Simulation summary

Calculations on GaB2P3 (Imm2) with GGA-PBEsol (remark: doubtful) yield a one-third of the trace of the high-frequency dielectric tensor of 10.66 and a directionally averaged long-wavelength refractive index of 3.265.

With HSE06+D3(BJ), we obtain for BTe (P-3m1) a calculated Eg of 2.3 eV.

Calculations on CoZnK2H6 (P-3m1) with MACE-MPA-0 (machine-learned potential) yield a lowest q = 0 optical phonon frequency ν_opt (minus sign if imaginary) of 89.35 cm⁻¹.

Calculations on Al6Ni4RuIr (I4mm) with r²SCAN yield an average DOS within approximately ±0.4 eV of the Fermi level of 0.388 states/eV per atom, an arithmetic mean of the Voigt and Reuss shear moduli of 98.11 GPa, a Hill-averaged Young's modulus of 251.9 GPa, an elastic stiffness c11 of 338.2 GPa, an elastic stiffness c12 of 86.20 GPa and an elastic stiffness c13 of 161.0 GPa.

Calculations on PtCs2F5 (P4/mmm) with r²SCAN yield a volume of 22 A^3/atom.

Calculations on B20 CoGe (P213) with PET-OMat-S (machine-learned potential) yield a volume of 12 A^3/atom.

Calculations on CaWF6 (Fm-3m) with GGA-PBEsol yield a formation enthalpy of -2.9 eV/atom.

Calculations on TcRb3O4 (I-42m) (+2% [100] uniaxial strain) with GGA-PBEsol yield a strain energy of 1.213 meV per atom and a uniaxial stress (tension positive) of 0.967 GPa.

With HISS, we obtain for SnCo4U (F-43m) (+1.5% strain along the [111] axis, no transverse cell relaxation) an average DOS within approximately ±0.2 eV of the Fermi level of 0.475 states/eV per atom, a strain energy of 3.083 meV per atom and a uniaxial stress (tension positive) of 4.883 GPa.

With GLLB-SC, we obtain for Tl2GeSe3 (P-1) (-1.5% equibiaxial strain in (001)) a calculated minimum direct band gap of 2.186 eV. In the lab, unstrained Tl2GeSe3 (triclinic, P-1) shows a band gap of 1.7 eV.

Calculations on VAu6Li (P4/mmm) with MACE-MPA-0 (machine-learned potential) yield an arithmetic mean of the Voigt and Reuss shear moduli of 27.97 GPa, a Hill-averaged Young's modulus of 77.13 GPa, a maximum zone-centre phonon frequency ω_max of the modelled cell of 281.0 cm⁻¹, a νH of 0.379, a vL (polycrystal) of 3.102 km/s and an aggregate shear-wave velocity VS of 1.369 km/s.

With GGA-PBEsol, we obtain for PtFe2 (P-3m1) (at 20 GPa) a unit cell dimension a of 4.066 Å, a unit-cell parameter c of 5.003 Å, a mass per unit volume of 14.22 g cm⁻³ and a nearest-neighbor distance averaged over all atoms of 2.454 Å.

Calculations on Sc6SeTe8 (P3m1) with r2SCAN+rVV10 yield a volume of 30 A^3/atom.

Calculations on NiPdTa2Si4 (Pm) with PET-OMat-S (machine-learned potential) yield an arithmetic mean of the Voigt and Reuss shear moduli of 64.24 GPa, a Hill-averaged Young's modulus of 170.6 GPa, a νH of 0.328, a vL (polycrystal) of 5.291 km/s, an aggregate shear-wave velocity VS of 2.679 km/s and a θD from the mean sound velocity of 363.9 K.

Calculations on PdHf2N (Cmcm) (+3% [100] uniaxial strain) with HSE06 yield a calculated Eg of 0.0 eV.

Calculations on MnRhPt6 (I4/mmm) with SevenNet-l3i5 (machine-learned potential) yield a bulk modulus K of 250 GPa.

Calculations on Al3NiTi (P3m1) (same cell size and shape as TiAgAl3) with HSE06 yield a calculated Eg of 0.0 eV.

Calculations on NbMo3S2Se6 (P3m1) with r2SCAN+D3(BJ) yield a formation enthalpy of -0.9 eV/atom.

Calculations on RbAsBr4 (C2) with HSE06 yield a calculated Eg of 3.2 eV.

Calculations on Zn2SiAs3 (Cm) with GGA-PBEsol (remark: doubtful: it relaxed to a cell whose proportions differ from the given one's by over 8%) yield an average DOS within approximately ±0.2 eV of the Fermi level of 0.179 states/eV per atom.

With r²SCAN, we obtain for Ga2CuPtSr (P4/nmm) (+0.5% equibiaxial strain in (001)) a strain energy of 0.260 meV per atom and a mean in-plane normal stress in the tension-positive convention of 0.286 GPa.

Calculations on NiYbAs (P-62m) (at 6 GPa) with GGA-PBEsol yield an average DOS within approximately ±0.2 eV of the Fermi level of 0.515 states/eV per atom.

With HSE06, we obtain for Cu2Ba2PSbF2 (P4mm) a calculated Eg of 0.0 eV.

With HSE06, we obtain for IrPbBaGe2 (I4mm) an average DOS within approximately ±0.2 eV of the Fermi level of 0.289 states/eV per atom, an arithmetic mean of the Voigt and Reuss shear moduli of 42.16 GPa, a Hill-averaged Young's modulus of 108.4 GPa, an elastic stiffness c11 of 159.7 GPa, an elastic stiffness c12 of 44.39 GPa and an elastic stiffness c13 of 51.53 GPa.